First-principles data

At the TASK level, a (001) film of Ba4PbAt4 (about 11 Å thick (on the ordered crystal's own axes), with Br for the outermost At) shows an electron affinity of 0.8 eV.

At the r2SCAN+D4 level, a two-dimensional structure of MgTe (magnesium telluride) (R-3m) (1-layer) shows an electron affinity of 2.8 eV.

At the MS1 level, the (110) face of ZnCdSSe (Pmn2₁) (d_slab = 14.0 Å) shows an electron affinity of 4.0 eV.

According to DFT-PBEsol, the (110) surface of Ga4SiO8 (C2/m) (8.5 Å film) has an electron affinity of 5.2 eV.

At the rVV10 level, a two-dimensional structure of Cd₂MgCl₆ (C2/m) (1-layer) shows an electron affinity of 4.2 eV.

According to DFT (LDA), a two-dimensional structure of PtS₂Cl₂ (C2/m) (1-layer) has an electron affinity of 6.3 eV.

At the DFT-PBEsol level, the (010) face of ZrIn₂F₆ (C2/m) (d_slab = 3.9 Å) shows an electron affinity of 3.0 eV.

At the DFT-r2SCAN level, the (11-20) face of SnLiRbF₆ (P312) (d_slab = 10.8 Å) shows an electron affinity of 4.0 eV.

At the r2SCAN+D3(BJ)-ATM level, the (010) face of Zn₂MgSSe₂ (Imm2) (d_slab = 10.0 Å) shows an electron affinity of 3.5 eV.

According to DFT-r2SCAN, the (010) surface of MgCdO2 (Pmmn) (9.0 Å film) has an electron affinity of 3.3 eV.

At the r2SCAN+rVV10 level, a two-dimensional structure of ScSbSe₂Te (remark: doubtful) shows an electron affinity of 3.8 eV.

According to optB88-vdW, the (001) surface of RbTlAu2I4 (I222) (8.7 Å film) has an electron affinity of 3.0 eV.

According to DFT (LDA), the (110) surface of BaSrSi (F-43m) (5.5 Å film) has an electron affinity of 1.2 eV.

According to HISS, the (100) face of perovskite CoNaF₃ (d_slab = 11.2 Å) (remark: not the ground state) has an electron affinity of 1.8 eV.

At the r2SCAN+SOC level, the (10-10) surface of Rb2NaP (P63/mmc) (13.7 Å film) shows an electron affinity of 2.2 eV.

At the DFT (LDA) level, a two-dimensional structure of HfTe₅ (hafnium pentatelluride) (remark: doubtful) shows an electron affinity of 4.7 eV.

According to DFT-r2SCAN, the (11-20) face of ZnCd₄STe₄ (R3m) (d_slab = 6.6 Å) has an electron affinity of 3.7 eV.

According to DFT-HSE06, the (010) face of PbN₃Br (Pnma) (d_slab = 4.2 Å) has an electron affinity of 3.0 eV.

At the TASK level, the (010) face of Be₂MgSe₃ (Cc) (d_slab = 5.8 Å) shows an electron affinity of 2.1 eV.

According to rVV10, a two-dimensional structure of ordered SnS₀.₂₅Se₁.₇₅ (Cm) (2L) (remark: doubtful) has an electron affinity of 5.5 eV.

According to mBEEF, the (010) face of ordered Bi₂Se₀.₅Te₂.₅ (C2/m) (d_slab = 8.7 Å) has an electron affinity of 4.9 eV.

According to r2SCAN+rVV10, a sheet of Sn3GeS4Se4 (Pm) (2 layers) has an electron affinity of 5.4 eV.

At the HISS+SOC level, the (100) face of MgSrBaAs₂ (Cmc2₁) (d_slab = 9.0 Å) shows an electron affinity of 2.6 eV.

According to DFT (LDA), the (010) face of ordered TlCl₀.₆Br₀.₄ (C2/m) (d_slab = 6.6 Å) has an electron affinity of 3.0 eV.

At the SCAN+rVV10 level, a two-dimensional structure of Sb₂Te₃ (antimony tritelluride) (P-3m1) (3L) shows an electron affinity of 4.4 eV.

According to r2SCAN+rVV10, a sheet of HfSnPtSe6 (R3) (3 layers) has an electron affinity of 4.9 eV.

According to DFT-HSE06, the (100) face of ordered Mg₀.₅Cd₀.₅S (Pna2₁) (d_slab = 10.6 Å) has an electron affinity of 3.5 eV.

According to DFT-PBEsol, the (010) surface of TbHO2 (P21/m) (3.6 Å film) has an electron affinity of 2.3 eV.

According to DFT-r2SCAN, the (001) face of KCl₃ (potassium trichloride) (P-1) (d_slab = 22.8 Å) has an electron affinity of 4.6 eV.

According to DFT-PBEsol, a (100) film of CuGa2AsTe2 (about 10 Å thick (on the ordered crystal's own axes), with Bi for the outermost As) has an electron affinity of 3.8 eV.

According to PBEsol+D3(BJ), the (100) face of AuAsO₄ (I-4) (d_slab = 9.0 Å) has an electron affinity of 6.2 eV.

According to rVV10, a two-dimensional structure of InSn₂SbTe₅ (Cmc2₁) (1-layer) has an electron affinity of 4.2 eV.